Computed values

## the reaction SiI3OC(CH3)(CHC(CH3)(O))* → SiI2OC(CH3)(CHC(CH3)(O))* + I* on Co/Si-terminated CoSi2(110)
r²SCAN+rVV10//rev-vdW-DF2 results
remark: the same calculation in rev-vdW-DF2 missed its lab check; a lower, chelated state may have been missed; the saddle has no imaginary mode on a rigid slab
reaction barrier measured from the adsorbed reactant: 0.42 eV